DFT results

crystal; space group; system; method; remark; result
Mg7Al; P-6m2; -; DFT (PBEsol); -; density of states within about 0.4 eV of the Fermi level 0.419 states/eV per atom
A15 Nb3Al; Pm-3n; Zr substituting for Nb, 8.33% Zr; DFT (r2SCAN); doubtful: the average over energy may be far from the value at the Fermi level itself, and can even change the other way; density of states within about 0.4 eV of the Fermi level 1.207 states/eV per atom
Al; -; -; PBE+D3; -; density of states within about 0.4 eV of the Fermi level 0.406 states/eV per atom
D019 Fe3Ga; P63/mmc; Cd substituting for Ga, 1 in 6; DFT (PBEsol); -; "density of states within about 0.4 eV of the Fermi level 0.777 states/eV per atom; spin polarisation near the Fermi level -13.99 %; net spin moment of the cell 39.12 μB; largest spin moment on one atom 2.212 μB"
InPbTe₂; R3̄m; substitutional Sn on the In site, 1 in 7; DFT (PBE); doubtful; density of states within about 0.4 eV of the Fermi level 0.427 states/eV per atom
PtNiAl₄; I422; -; DFT (PBE); -; density of states within about 0.4 eV of the Fermi level 0.408 states/eV per atom
NbS2; -; Te substituting for S in a sheet, 1 in 24; PW91; -; density of states within about 0.4 eV of the Fermi level 0.478 states/eV per atom
Hg₂STe; R3m; substitutional As on the Te site, 1 in 7; DFT-LDA; -; density of states within about 0.4 eV of the Fermi level 0.191 states/eV per atom